With PBEsol, we obtain for tetragonal Au₂CuAg₅ in #139 a V/N of 16.1 A^3/atom.